formula	space group	functional	remark	energy of mixing from Ta3MnRu2 and Mo3MnRu2 in the P4/mmm structure [meV/atom]
TaMo2MnRu2	I4/mmm	HISS	doubtful: it includes the strain energy of another functional's geometry	246.5
Ta2MoMnRu2	I4mm	HISS	doubtful: it includes the strain energy of another functional's geometry	120.8